PBEsol predicts that a neutral Ni vacancy (next to 8 Ni and 4 Pd) in WPdNi6 in P4/mmm (32-atom cell, from the pure elements) has an E<sub>f</sub> of 1.66 eV.
In experiments on ZnO (P63mc), the band gap is 3.2 eV (300 K). HSE06 predicts that zinc oxide (ZnO) in R3m has a calculated maximum gap around the Fermi energy of 2.449 eV and a calculated energy gap between occupied and unoccupied states of 2.449 eV.
r2SCAN gives a (11-20) slab of Co<sub>2</sub>Ni<sub>7</sub> intermetallic in P-31m (6.4 Å slab) a density of electronic states g(E) within roughly 0.2 eV on either side of the Fermi level of 0.953 states/eV per atom, a spin polarization near the Fermi level of -71.76 % and a largest local magnetic moment (spin contribution) of 2.056 μ_B.
r²SCAN+rVV10 predicts that neutral V<sub>O</sub> in a sheet of CaO<sub>4</sub>Cl<sub>2</sub> (28-atom supercell, referenced to the pure elements) has an E<sub>f</sub> of 0.34 eV.
HSE06 predicts that a (1 1 0) slab of ScZrIrAg intermetallic in F-43m (9.3 Å slab) (remark: doubtful: it includes the strain energy of another functional's geometry) has a surface energy σ of 1.37 J/m^2.
PET-OMat-S (machine-learned potential) gives a (1 0 0) slab of RhCo<sub>2</sub> intermetallic in P4/nmm (6.5 Å slab) a surface energy σ of 2.33 J/m^2.
MS-PBEl predicts that a (1 0 1) slab of zirconium vanadium nitride (Zr<sub>4</sub>VN<sub>4</sub>) in I4/m (7.6 Å slab) (remark: doubtful: it includes the strain energy of another functional's geometry) has a surface energy σ of 2.18 J/m^2.
r2SCAN gives Mg<sub>5</sub>MnPt<sub>6</sub> intermetallic in Immm a density of electronic states g(E) within roughly 0.4 eV on either side of the Fermi level of 0.230 states/eV per atom, a spin polarization near the Fermi level of -3.27 % and a largest local magnetic moment (spin contribution) of 4.211 μ_B.